crystal, symmetry, method, cell volume per atom [Å³ per atom]
CaZrP₂O₈, C2/m, hybrid DFT (HSE06), 13
NbAu₄Ag, P4/mmm, MACE-MPA-0 (machine-learned potential), 18